PBEsol gives ordered Cd0.5Zn0.5S (R3m, no. 160) an atomic volume of 22 Å³ per atom.